Computed values

r2SCAN+rVV10 predicts that initially bare rutile GeO2(110), after replacing 5.6 O per nm² by 2 Cl each (1.07 nm² cell) (remark: a rebuilt layer, which a real surface needn't reach; from a provisional projection; sensitive to the slab's thickness) has a mean Cl-Ge ICOHP (added Cl bonded to 1 Ge) of -7.12 eV and a mean Cl-Ge bond order ICOBI (added Cl bonded to 1 Ge) of 0.90. r2SCAN+rVV10 gives Ge(100)-(2×1), with one H on each dimer atom, after replacing 4.7 H per nm² by Cl (1.28 nm² cell) (remark: from a provisional projection) a mean Cl-Ge ICOHP (added Cl bonded to 1 Ge) of -6.45 eV and a mean Cl-Ge bond order ICOBI (added Cl bonded to 1 Ge) of 0.90.